We ran PBEsol on rutile-phase TiO₂ containing 1 Bi and 1 Ta in place of Ti atoms per 16 formula units (lowest arrangement found, stress-free, space group P1, the ideal rutile cell's axes a ≤ b) (remark: not checked against measurements; the rutile cell can't hold a distortion that may lower it; functionals disagree on how polar it is; the cell is polar, so this may be a frozen ferroelectric's response; undoped rutile TiO2 comes out much too soft; includes local shifts around the defects) and found that its point-charge polarization with formal ionic charges is 7.8 μC cm⁻².